Calculated properties

Mn<sub>2</sub>FeTe<sub>3</sub> (#167) / PET-OMat-S (machine-learned potential) / bulk modulus: 33 GPa
Ge<sub>3</sub>ZrO<sub>8</sub> (#121) / HSE06@PBE / calculated E<sub>gap</sub>: 3.5 eV
GaAl<sub>2</sub>B<sub>3</sub>N<sub>6</sub> (#156) / WC / electron effective mass m*: 0.59 m0
YGe2SbTe5 (P3m1), P3m1 order with 30% unlike pairs / rVV10 / ΔH<sub>f</sub>: -0.4 eV atom⁻¹